Calculated properties

Crystal, Space group, System, Functional, WF [eV]
Sc3Ni7B2, P63/mmc, "(10-12) surface, no spin", DFT-PBEsol, 4.05
IrCu2Zn, P4/mmm, (221) surface, DFT-r2SCAN, 4.76
Bi4Pb3Pd3(110) surface, No. 220, -, r²SCAN+rVV10, 3.99
Zr14KS12(001) surface, No. 65, -, DFT-r2SCAN, 1.02
BiIn3(111) surface, No. 221, -, r²SCAN+rVV10, 4.05
Rh3BiTe2(310) surface, No. 63, -, r²SCAN+rVV10, 4.57
SnZn2O2(001) surface, No. 10, -, r²SCAN+rVV10, 4.21
CuAgAl, P2/m, (102) surface, DFT-r2SCAN, 4.44
AcSi(021) surface, No. 63, -, r²SCAN+rVV10, 2.33
Ti2GeSeS4(101) surface, No. 11, -, DFT-r2SCAN, 5.12
Ga2Pd2Ca(112) surface, No. 129, -, DFT-r2SCAN, 3.96
Au4CuK(100) surface, No. 65, -, DFT-r2SCAN, 4.06